Calculated properties

Boltzmann equation in r2SCAN+U predicts that orthorhombic BaFe2(P2O7)F2 (space group Pmmn) has a κ_C/(κ_P + κ_C) at T = 300 K (r2SCAN+U phonon BTE) of 22.51 % and a mean relative phonon linewidth at 300 K (r2SCAN+U) of 5.0 %.
r2SCAN+rVV10 predicts that monoclinic NdGaTe2 (space group P2_1/m) (remark: 4f moments left out) has a net magnetic moment μ of 0.00 μB per atom.
r2SCAN, with independent particles predicts that hexagonal SrLa2Cu6 (space group P6/mmm) has an imaginary part of the film's refractive index at 365 nm of 2.32 and a thin-film refractive index (n) at λ = 365 nm of 1.88.
r2SCAN+U predicts that macedonite (PbTiO3) has a Γ_4ph/Γ_total of heat-carrying phonons at 300 K (r2SCAN+U, BTE) of 14.4 %.
r2SCAN, with independent particles gives Y4AlN3 (space group P63/mmc) an imaginary part of the film's refractive index at 365 nm of 1.20 and a thin-film refractive index (n) at λ = 365 nm of 2.13.
r²SCAN predicts that double perovskite Ba2ScNbO6 has a phononic thermal conductivity κ_ph parallel to the crystallographic a axis at 300 K from the BTE at the r2SCAN level of 6.93 W m⁻¹ K⁻¹, a component of the lattice thermal conductivity tensor along b at 300 K (DFT-r2SCAN, BTE) of 6.93 W m⁻¹ K⁻¹, a r2SCAN BTE lattice thermal conductivity along c at 300 K of 6.93 W m⁻¹ K⁻¹, a Λ at κ_cum/κ_L = 0.5 (r2SCAN phonon BTE, 300 K) of 14.1 nm, an average LTC at 300 K excluding isotope scattering, from r2SCAN Boltzmann transport calculations of 6.95 W m⁻¹ K⁻¹ and a proportion of heat-carrying phonon scattering due to four-phonon interactions in an r2SCAN BTE calculation at 300 K of 8.4 %.
GGA-PBEsol predicts that cubic Sc4RhIn (space group F-43m) (wavelength: 633, thickness: 10) has a b* color value (+ yellow, − blue) of 6, a chroma C* of 6, a flat-surface solar absorptance of 43 %, a visible light transmittance of a film 10 nm thick of 24 %, an energy width of the hyperbolic regime of 0.00 eV and a polarization-dependent reflectance difference (633 nm) of 0 points.
r2SCAN+rVV10, quasi-harmonic to first order predicts that rhombohedral KSn4Se8 (space group R-3m) has a r2SCAN thermal pressure coefficient at 300 K of 0.71 MPa/K, a Grüneisen γ (300 K, r²SCAN) of 0.57 and an average linear CTE at 300 K (r2SCAN) of 19.0 10⁻⁶/K.
r²SCAN gives monoclinic La6Ir2O (space group P2_1/c) an energy width of the hyperbolic regime of 0.00 eV, a chroma C* of 10, a lightness L* of 75.3, a red–green coordinate a* of 4, a b* color value (+ yellow, − blue) of 10 and a smallest principal plasma frequency ħω_p of 1.46 eV.
GGA-PBEsol gives orthorhombic ScGe2 (space group Cmcm) a G of 64 GPa and a Young's modulus of 155 GPa.
r²SCAN predicts that trigonal Cu2Zn (space group P-3m1) has a minimum over directions of the phonon-limited resistivity ρ at 300 K (r2SCAN, with SOC correction if any) of 3.04 μΩ cm.
r2SCAN+U predicts that Ba2YFe3O8 (space group P4/mmm) (remark: without scattering by spins) has a κ_L along a at 300 K (BTE, r2SCAN+U) of 5.60 W m⁻¹ K⁻¹, a b-axis lattice thermal conductivity κ_l at T = 300 K from Boltzmann transport theory at the r²SCAN+U level of 5.60 W m⁻¹ K⁻¹, a lattice thermal conductivity along the c axis at 300 K (BTE, r2SCAN+U) of 2.50 W m⁻¹ K⁻¹, a largest eigenvalue of κ_lat (r2SCAN+U, phonon BTE, T = 300 K) of 5.60 W m⁻¹ K⁻¹ and an average lattice thermal conductivity of the isotopically pure crystal at 300 K (BTE, r2SCAN+U) of 4.58 W m⁻¹ K⁻¹.